Simulation summary

| Crystal | System | Theory | Remark | DOS(EF) of cation plane 1 [per eV per cation] | DOS(EF) of cation plane 2 [per eV per cation] | DOS(EF) of cation plane 3 [per eV per cation] | DOS(EF) of cation plane 4 [per eV per cation] | DOS(EF) of cation plane 5 [per eV per cation] | DOS(EF) of cation plane 6 [per eV per cation] |
|---|---|---|---|---|---|---|---|---|---|
| shorted MIM capacitor with a wurtzite Zn0.67Mg0.33O(0001) dielectric and W(110) electrodes | 8 cation planes thick, ordered alloy with zigzag chains of the rarer cation, bcc W strained to fit the film, single domain, planes counted from the interface that the polarization points away from | r2SCAN+rVV10 | not checked against measurements; the electrode is strained by up to 5.7%; an interface reacted | 0.045 | 0.013 | 0.011 | 0.0080 | 0.0049 | 0.0028 |
| MFM capacitor at 0 V (ferroelectric: Pca21 Hf0.5Zr0.5O2 (111), both electrodes: Ir (111)) | 6 cation planes thick, ordered alloy, fcc Ir strained to fit the film, abrupt single-domain model, polarization counted from cubic fluorite, polarized from bottom to top, with one O vacancy just under cation plane 3 from the bottom (by its place in the cubic fluorite), on a site that is threefold in the bulk, one per 45 Å², neutral cell, planes counted from the interface that the polarization points away from | r2SCAN+rVV10 | not checked against measurements | 0.066 | 0.0033 | 0.00031 | 0.00024 | 0.0039 | 0.069 |
| MFM capacitor at V = 0 (film: Pca21 ZrO2 (111), both electrodes: Ru (0001)) | 6 cation planes thick, hcp Ru strained to fit the film, abrupt single-domain model, polarization counted from cubic fluorite, with 1/2 O removed and 1/2 N added for each outermost cation at its top interface, polarized toward the top interface, planes counted from the interface that the polarization points away from | r2SCAN+rVV10 | not checked against measurements | 0.083 | 0.0046 | 0.00027 | 0.00027 | 0.0058 | 0.094 |